Task: estimate the PBE0-D3(BJ) result for gaseous ReBr5.
Answer: shortest Re-Br distance (centre to ligand) 2.350 Å, longest Re-Br distance (centre to ligand) 2.449 Å, intrinsic atomic orbital charge on the central Re 1.00 e and Bader charge on the central Re 1.59 e